Task: estimate the r2SCAN + T-matrix and Boltzmann transport result for Mn on C's site in 4H-SiC (P63mc) (4H polytype, quasi-cubic (k) C site, charge +2, 3 unpaired electrons, Mn relaxed off the site, like an interstitial beside a vacancy, no free-carrier scattering, 1e20 defects/cm³) (remark: this method missed its lab check on dopants that give free carriers; the defect's scattering is probably a little low; leaves out scattering by the defect's spin or reorientation).
Answer: mean phonon-defect scattering rate (2 THz) 0.84 ns⁻¹, mean phonon-defect scattering rate (3 THz) 9.8 ns⁻¹, mean phonon-defect scattering rate (4 THz) 250 ns⁻¹, mean phonon-defect scattering rate (6 THz) 200 ns⁻¹, mean phonon-defect scattering rate (8 THz) 220 ns⁻¹ and mean phonon-defect scattering rate (12 THz) 170 ns⁻¹